clean (111) surface of rhodium, surface Rh atom (bonded to H and 9 Rh; level with the adsorbate-free surface's top heavy atom; one of 3 alike) beside the adsorbed product of the step N2H4 → NHNH2* + H* (N2H4 dissociates at a bond to H), adsorbed at an areal density of 1.01/nm² by r²SCAN on r²SCAN+rVV10 geometries (remark: the product may have lower forms) -> Bader atomic charge q(Rh) in the electronic ground state -0.01 e, final-state Bader charge of Rh, including the core-hole charge -0.13 e